First-principles data

At the r²SCAN level, W in Im-3m (under a constant hydrostatic tension of 2 GPa, in tension along [100], other stresses relaxed, stress and strain counted from the hydrostatic state) shows a lowest phonon frequency (over a small supercell's wavevectors without the translations, negative if imaginary, at 12.5% tensile strain) of 2.24 THz.
At the r²SCAN level, C in Fd-3m (in shear on (001) along [100], other stresses relaxed) (remark: past the first instability in r2SCAN) shows a lowest phonon frequency (over a small supercell's wavevectors without the translations, negative if imaginary, at 31.5% shear strain) of 10.12 THz.
According to r²SCAN, TiN (titanium nitride) in Fm-3m (in uniaxial strain normal to (110), lateral lattice held) (remark: run without spin, though a magnetic state lies lower at the highest stress; past the first instability in r2SCAN) has a lowest phonon frequency (over a small supercell's wavevectors without the translations, negative if imaginary, at 9% tensile strain) of -0.96 THz, a lowest phonon frequency (over a small supercell's wavevectors without the translations, negative if imaginary, at 12% tensile strain) of -2.42 THz and a lowest phonon frequency (over a small supercell's wavevectors without the translations, negative if imaginary, at 21% tensile strain) of -4.02 THz.